Simulation summary

At the ωB97M-V//ωB97X-D3(BJ) level, gaseous Rh(allyl)2 (name: bis(allyl)rhodium) (remark: not checked against measurements; spin-contaminated) shows an IE_v of 7.38 eV. According to DFT-r2SCAN, the Ge$_\text{Si}$-B$_\text{Si}$ associate in quartz (silica) (#154) (defect charge of -1) (remark: such values missed their lab check) has a ΔE$_B$(O 1s) w.r.t. perfect bulk (initial-state approx., 1 atom, 2.9 Å from defect center) of -0.76 eV, a ΔE$_B$(Si 2p) w.r.t. perfect bulk (initial-state approx., 1 atom, 3.3 Å from defect center) of -1.10 eV, a silicon 2p initial-state core-level shift (CLS) in binding energy with respect to the pristine crystal, for the one atom with the lower value among 2 inequivalent types 3.6 Å from the center of the defect of -1.13 eV, an initial-state Si 2p core-level shift (CLS, binding-energy scale) from pristine bulk for one atom in the shell 3.6 Å from the defect center, higher in value of the shell's 2 site classes of -0.77 eV, a ΔE$_B$(O 1s) w.r.t. perfect bulk (initial-state approx., 1 atom, 3.6 Å from defect center) of -0.94 eV and a ΔE$_B$(Si 2p) w.r.t. perfect bulk (initial-state approx., 1 atom, 3.8 Å from defect center) of -1.12 eV. According to ωB97X-D3(BJ), gaseous Sn(SiH3)2⁺ (doublet, rearranged, cation of: bis(silyl)tin) has a Hirshfeld partial charge on tin of 0.56 e and a Hirshfeld spin population on the Sn atom of 0.82. At the ωB97M-V//ωB97X-D3(BJ) level, the gas-phase bond fission of SiS$_2$ yielding SiS + S (remark: not checked against measurements) shows a D_0 of 3.39 eV. According to r²SCAN molecular dynamics, one impact of a neutral 35 eV Ar atom on bare monoclinic HfO2(-111) (incident along the normal, aimed at a point 0.1 Å from the middle of the widest gap between the top atoms, on a line that passes 0.30 Å from O 2.0 Å below the top and 1.78 Å from Hf 1.5 Å below the top, slab at 0 K) (remark: one trajectory, not a mean) has a maximum argon penetration past the outermost surface atom (negative if short of it) of 1.30 Å, a distance of closest approach between the projectile and any Hf atom of 1.90 Å, a distance of closest approach between the projectile and any O atom of 1.53 Å, an energy of the most energetic O recoil in the target of 6.39 eV and an energy of the most energetic Hf recoil in the target of 4.31 eV. At the r²SCAN on r²SCAN+rVV10 geometries level, reacted SiMe2Cl2 (split into C2H6ClSi (on Ir) and Cl (on Ir)) on bare Ir(111) (coverage 0.98 per nm²) (remark: other products may be lower) shows a work function with the adsorbate present of 4.80 eV. According to ωB97X-D3(BJ), the abstraction reaction SiH$_2$Cl$_2$ + O → SiHCl$_2$ + OH in the gas phase has a distance between the Si and H atoms of the reacting bond in the first reactant of 1.47 Å, a Mayer bond order in reactant 1 of the Si–H bond involved in the reaction of 0.94 and a Si Hirshfeld charge (first reactant) of 0.35 e. At the DFT-r2SCAN level, the Zn$_\text{Ga}$-Ga$_\text{Zn}$ associate in IGZO (#10) (Ga and Zn ordered in rows, charge 0, atom: Ga with 5 O at 1.86 to 2.09 Å, part of the defect) shows a ground-state Bader charge of Ga of 1.94 e and a Bader charge difference Δq of Ga (defective minus pristine crystal) of 0.01 e. According to harmonic transition-state theory on RPBE//rev-vdW-DF2, the reaction Ru(cyclo[C(CH(CH2)(CH3))CHCHC(CH3)CHCH])(chd)* → Ru(chd)* + cyclo[C(CH(CH2)(CH3))CHCHC(CH3)CHCH]* on Ru(10-15) (chd: 1,3-cyclohexadiene) (remark: the barrier may be too low, as DFT didn't follow the whole path) has a log10 of the forward rate constant in s⁻¹ at 200 °C of 11.9, a log10 of the forward rate constant in s⁻¹ at 300 °C of 12.1, a log10 of the forward rate constant in s⁻¹ at 400 °C of 12.2 and a lg(k$_{rev}$/s⁻¹) at 300 °C, site-normalised, unit coverages of -2.2. At the ωB97M-V/SMD//B3LYP-D4 level, HF$_2$⁻-mediated Si–N bond breaking in the Si(NHSiH$_3$)(OH)$_2$-NHSiH$_3$ cluster model of silicon nitride in water (explicit solvation by 3 further H2O, 1 mol dm⁻³ etchant, by an associative mechanism) (remark: this method missed its lab check) shows an electronic energy ΔE of the prereaction complex referenced to the free reactants of -55.2 kJ mol⁻¹, a ΔE$_{elec}$ of TS1 (Si-F formation) vs. separated reactants of -24.3 kJ mol⁻¹, an electronic energy of the adduct intermediate relative to the separated reactants of -83.6 kJ mol⁻¹, a ΔE$_{elec}$ of the Si–N bond-breaking transition state TS2 vs. separated reactants of -70.9 kJ mol⁻¹ and an electronic energy of the post-reaction complex with respect to the separated reactants of -81.9 kJ mol⁻¹. According to rev-vdW-DF2, Al(N(CH3)3) adsorbed on Al-terminated Al3Ti(110) has a Bader charge on the adsorbate (net) of 0.20 e, a work-function difference between the surface with and without the adsorbate, one adsorbate per 1.4 nm² of -1.23 eV and a highest harmonic wavenumber of the adsorbate of 3036 cm⁻¹. At the DFT-HSE06 level, the Rh$_\text{i}$ defect in silicon-I (ground-state structure at each charge state q) shows a formation energy relative to the unstrained crystal at -1.5% hydrostatic volume strain, charge +1, Fermi energy at the valence band edge of 48 meV, a formation energy relative to the unstrained crystal at +1.5% hydrostatic volume strain, charge +1, Fermi energy at the valence band edge of -44 meV, a formation energy at -1% strain under [110] uniaxial stress relative to the unstrained crystal, charge state +1, energetically most favourable orientation, Fermi level at the valence band maximum of 91 meV and a formation energy at +1% strain under [110] uniaxial stress relative to the unstrained crystal, charge state +1, energetically most favourable orientation, Fermi level at the valence band maximum of 20 meV. According to scalar-relativistic r²SCAN, the carbon–yttrium neutral-atom pair in isolation (lowest of the calculated electronic states) has an ε$_{HOMO}$(R = 0.4 Å) of -3.17 eV, an ε$_{HOMO}$(R = 0.45 Å) of -2.58 eV, an ε$_{HOMO}$(R = 0.5 Å) of -2.09 eV, an ε$_{HOMO}$(R = 0.6 Å) of -2.77 eV, an ε$_{HOMO}$(R = 0.7 Å) of -2.71 eV and an ε$_{HOMO}$(R = 0.8 Å) of -2.77 eV. At the DFT-PBEsol level, the polar Pca2₁ phase of Hf$_{0.5}$Zr$_{0.5}$O$_2$ with 6.25 cat.% Ce ((001) thin film, in-plane biaxial strain -2%, one Hf$_{15}$Zr$_{15}$Ce$_2$O$_{64}$ quasirandom supercell, homogeneous ferroelectric switching with the path passing through the tetragonal polymorph) (remark: the same calculation in r2SCAN+rVV10 missed its lab check; real films switch at far lower fields) shows an intrinsic switching field from the maximum slope of the energy path, forward of 11.7 MV/cm and a backward intrinsic coercive field (maximum-slope estimate from the switching path) of 11.1 MV/cm. According to ωB97M-V//ωB97X-D3(BJ), the gas-phase dissociative ionization e⁻ + ZrCp(OH)2 → Zr(OH)2 + Cp⁺ + 2 e⁻ (remark: not checked against measurements; a ground state's spin is unsure) has a minimum energy thermochemically required for the reaction at 0 K of 12.98 eV. At the rev-vdW-DF2 level, a single Ru_Al defect in the first atomic layer of NiAl(110) (Al/Ni termination) shows a height of the ruthenium atom over the uppermost atoms of the pristine surface of -0.08 Å, a Ru off-centering distance of 0.08 Å, a distance from the ruthenium atom to its nearest nickel neighbor of 2.53 Å, a distance from the ruthenium atom to its nearest aluminum neighbor of 2.72 Å, a q$_{Bader}$(Ru) of -0.55 e and a maximum displacement of the host atoms of 0.16 Å.